Mo6CoIr in Pm-3 / PET-OMat-S (machine-learned potential) / mixing enthalpy with respect to Pm3̄n Mo₃Ir and Pm3̄n Mo₃Co 0.854 meV atom⁻¹